According to GGA-PBEsol, a neutral tungsten-site vacancy in tetragonal tin(II) tungstate (space group I41md, no. 109) (24-atom cell, from the pure elements) has a defect formation energy of 1.83 eV.

According to HSE06@PBE, orthorhombic ordered Ge0.5Si0.5O2 (space group Pmn21, no. 31) has a computed smallest direct gap of 4.853 eV.

According to GGA-PBEsol, a neutral Sb-on-Cu antisite in La2PdCuSb4 (space group P-4m2) (32-atom cell) has a mean outward shift of the defect site's first shell of neighbours of 0.321 Å and a largest shift of a host atom of 0.386 Å.

At the GGA-PBEsol level, a (110)-oriented surface of tetragonal CoRu (space group P4/mmm, no. 123) (10.8 Å film) (remark: doubtful) shows a net moment of 0.33 μB per atom.

According to GGA-PBE, a carbon substitutional on nitrogen (next to 6 Ti) in rhombohedral Ti3Cr2N5 (space group R-3m, no. 166) (6.67% C) (remark: not the ground state) has a density of states within about 0.4 eV of the Fermi level of 0.451 states/eV per atom, a spin polarisation near the Fermi level of 19.06 %, a net spin moment of the cell of 14.93 μB and a largest spin moment on one atom of 2.172 μB.

According to HSE06@PBE, the (11-20) surface of CdHgZnS3 (space group P3m1) (6.0 Å film) has an ionization potential of 6.51 eV.

At the PBE+D3 level, a neutral silver-on-sulfur antisite defect in rhombohedral AgInSTe (space group R3m, no. 160) (28-atom cell) shows a density of states within about 0.4 eV of the Fermi level of 0.366 states/eV per atom.

At the GGA-PBE level, the (11-20) surface of InGaAlAs3 (space group P3m1) (8.3 Å film) shows a surface energy of 0.52 J/m².

Measurements on GaN (F-43m) find an electronic permittivity of 5.35 (zinc blende, single crystal, 300 K) and a refractive index of 2.3 (zincblende, at 1550 nm). According to GGA-PBEsol, zinc-blende GaN (space group F-43m) has a mean electronic relative permittivity of 5.968, a long-wavelength refractive index (mean over directions) of 2.443 and a birefringence (extraordinary less ordinary index) of 0.000.

At the optB88-vdW level, a neutral zirconium-site vacancy in orthorhombic ordered Hf0.75Zr0.25C (space group Cmmm, no. 65) (32-atom cell) shows a density of states within about 0.4 eV of the Fermi level of 0.277 states/eV per atom.

At the MACE-MPA-0 (machine-learned potential) level, a neutral gallium-site vacancy in CuAu-ordered GaAs0.5Sb0.5 (32-atom cell, from the pure elements) shows a defect formation energy of 1.42 eV.

According to DFT-LDA, a (001)-oriented surface of B20 RuGe (9.6 Å film) has a mean distance to the nearest neighbour of 2.435 Å, a distance between the film's outermost nuclei of 8.012 Å and a shortest distance between two atoms of 2.417 Å.